When Bi1 Nb5 (space group Cmmm) is calculated with mBEEF, the near-Fermi-level density of states (DOS, window half-width ≈ 0.4 eV) is 0.772 states/eV per atom.
When Ba1 I1 O6 Rh1 (space group P312) is calculated with AM05, the orientationally averaged effective hole mass (harmonic average) is 4.086 m_e.
We ran PBEsol on Au1 Br2 Cl1 Na4 (space group P2/m) and found that its orientationally averaged effective hole mass (harmonic average) is 0.736 m_e, its G_VRH is 11.41 GPa, its Young's modulus (Voigt–Reuss–Hill average) is 29.14 GPa, its Hill-averaged Poisson ratio is 0.277 and its longitudinal wave speed cL in a polycrystal is 3.044 km/s.
We ran HSEsol on MgLaNi2P2 (space group P-3m1) and found that its computed band gap Eg is 0.00 eV.
When Nb2 S1 (space group P4/nmm) (ε = +3% along [110], all other strain components zero) is calculated with rVV10, the near-Fermi-level density of states (DOS, window half-width ≈ 0.2 eV) is 0.675 states/eV per atom, the energy relative to the unstrained structure is 12.47 meV/atom and the σ_uniaxial (tensile > 0) is 7.298 GPa.
When NbAuAl2 (space group P4/mmm) is calculated with rMS-RPBEl, the near-Fermi-level density of states (DOS, window half-width ≈ 0.2 eV) is 0.342 states/eV per atom and the avg. Fermi velocity vF is 4.900 10⁵ m/s.
When Mo1 N1 Ti1 (space group P4/nmm) is calculated with PET-OMAD-S (machine-learned potential), the G_VRH is 137.3 GPa, the Young's modulus (Voigt–Reuss–Hill average) is 349.2 GPa, the C11 is 403.8 GPa, the C12 is 144.3 GPa, the C13 is 178.2 GPa and the C33 is 507.0 GPa.
When Ag2 La1 Pb2 Sr1 (space group P-3m1) is calculated with PET-MAD-S 1.6 (machine-learned potential), the C44 is 22.40 GPa, the Hill-averaged Poisson ratio is 0.274, the longitudinal wave speed cL in a polycrystal is 3.127 km/s, the isotropic aggregate VS is 1.746 km/s and the Debye temperature derived from elastic moduli is 189.0 K.
When Ba2 O6 Ru1 Ta1 (space group Fm-3m) is calculated with PBEsol+U+SOC, the near-Fermi-level density of states (DOS, window half-width ≈ 0.2 eV) is 0.364 states/eV per atom, the maximum local spin moment is 0.747 μB and the maximum on-site orbital magnetic moment (absolute value) is 0.081 μB.
We ran revPBE0 on F6 In1 K2 Na1 (space group I4/m) (at the lattice parameters of Rb2NaInF6) and found that its computed smallest valence-to-conduction band gap at the same k-point is 8.295 eV.
When Hf3S2Se2Te2 (space group C2/m) is calculated with HSE06+D3(BJ), the computed band gap Eg is 0.00 eV.
We ran MACE-MPA-0 (machine-learned potential) on Ag1 Cl6 Ir1 K2 (space group P-3m1) (uniaxial strain ε = +0.5% along [1-100]) and found that its energy relative to the unstrained structure is 0.038 meV/atom and its σ_uniaxial (tensile > 0) is 0.083 GPa.